Calculated properties

r2SCAN predicts that a neutral Sn monovacancy (site 1 of 3) in Sr2AuCu3Sn4 in P-4m2 (30-atom cell, from the pure elements) has a formation energy of 1.18 eV.